Computed values

* Hf<sub>3</sub>Cu (P4/mmm), Zn-for-Cu substitution, 1 in 8: DFT-LDA density of states N(E) averaged over approximately E<sub>F</sub> ± 0.4 eV 0.939 states/eV per atom